Calculated properties

gaseous CI4 (name: tetraiodomethane) was studied in G0W0@ωB97X-D3(BJ)//ωB97X-D3(BJ) (remark: not checked against measurements), where its binding energy of occupied level 6, counted from the highest, with levels of like energy grouped equals 21.7 eV and its binding energy of occupied level 7, counted from the highest, with levels of like energy grouped equals 25.0 eV.
gaseous SiH2=NH (name: silanimine) was studied in G0W0@ωB97X-D3(BJ)//ωB97X-D3(BJ) (remark: not checked against measurements), where its binding energy of occupied level 6, counted from the highest, with levels of like energy grouped equals 25.0 eV.